Calculated properties

Calculations on Ni5GeP [P4/mmm] with r2SCAN yield a magnetization M of 0.00 μ_B/atom.
With r2SCAN, we obtain for Cs2Li2GeO4 [Ibam] a magnetization M of 0.00 μ_B/atom.